formula & symmetry & system & theory & remark & result \\
\hline
NbNi5 & F-43m, no. 216 & neutral nickel antisite on the niobium site (NiNb), 24-atom cell, Nb-rich & r2SCAN+rVV10 & - & defect formation enthalpy ΔH_f 3.4 eV \\
ordered Hg0.375Zn0.625S & Pm, no. 6 & - & PBEsol & - & theoretical widest gap in the density of states around E_F 0.716 eV; theoretical highest occupied to lowest unoccupied eigenvalue gap 0.716 eV \\
CaLaAgSi3 & Fmmm, no. 69 & germanium atom occupying a silicon lattice site (GeSi) (site 1 of 2), 1 in 12 & HSE06 & - & energy of substitution 0.0 eV \\
Hf2Cu2Ga & P4/mbm, no. 127 & - & r2SCAN+SOC & - & electronic DOS in a window of about ±0.4 eV centered on the Fermi energy 0.540 states/eV per atom \\
Bi2Te3-type In2Te3 & R-3m & - & LDA & - & electronic DOS in a window of about ±0.4 eV centered on the Fermi energy 0.399 states/eV per atom \\
Sr5MgIn4(110) surface & P4/mmm, no. 123 & 8.6 Å film & PBEsol & - & electronic DOS in a window of about ±0.2 eV centered on the Fermi energy 0.895 states/eV per atom \\
Zr2TaSi2(100) surface & P4/mbm, no. 127 & 10.2 Å film & TM & - & electronic DOS in a window of about ±0.2 eV centered on the Fermi energy 0.890 states/eV per atom \\
Bi2O2Te & I4/mmm, no. 139 & gallium atom occupying a bismuth lattice site (GaBi), 1 in 10 & SevenNet-0 (machine-learned potential) & - & energy of substitution -0.3 eV \\
Sr2IrZn & R3m & (11-20) surface, 15.1 Å film & PBEsol & - & E_vac − E_F 3.0 eV \\
Ti3Nb2Al2 & R-3m, no. 166 & - & PBEsol & without LO-TO splitting & top zone-centre optical mode 331 cm^-1 \\
Y9ZnGa2 & Cmmm, no. 65 & - & AM05 & doubtful: it includes the strain energy of another functional's geometry & formation energy referenced to the P4/mmm phases of Y3Zn and Y3Ga -2.318 meV atom⁻¹ \\
YSc2In3N6 & Pmm2, no. 25 & germanium atom occupying an indium lattice site (GeIn) (site 1 of 3), 1 in 6 & MACE-MPA-0 (machine-learned potential) & - & energy of substitution 0.7 eV \\